According to HSE03, a sheet of Sn4GeSe10 (space group C2/m) (2 layers) has a valence band maximum below the vacuum level of 6.33 eV. At the r²SCAN level, the (100) face of tetragonal Cs2PdH4 (space group P42/mnm, #136) (9.2 Å thick layer) shows a valence band maximum below the vacuum level of 4.24 eV. At the optB88-vdW level, a sheet of monoclinic Sn4PtS5Se5 (space group Cm, #8) (layer count 1) (remark: doubtful) shows a valence band maximum below the vacuum level of 6.12 eV. At the vdW-DF-cx level, the (110) surface of Mg2ZnS2Se (space group Cmc21) (18.0 Å film) shows a valence band maximum below the vacuum level of 6.39 eV. According to HISS, a sheet of monoclinic InGa5Se5S (space group Cm, #8) (layer count 1) (remark: doubtful) has a valence band maximum below the vacuum level of 6.61 eV. At the r²SCAN level, the (11-20) surface of HgIn4P4S (space group R3m) (8.3 Å film) shows a valence band maximum below the vacuum level of 5.67 eV. According to mBEEF, the (100) face of monoclinic SrIn2I4 (space group C2/m, #12) (12.2 Å thick layer) has a valence band maximum below the vacuum level of 6.10 eV. According to mTASK, the (100) face of orthorhombic BeCdSe2 (space group Pmn21, #31) (9.7 Å thick layer) has a valence band maximum below the vacuum level of 6.10 eV.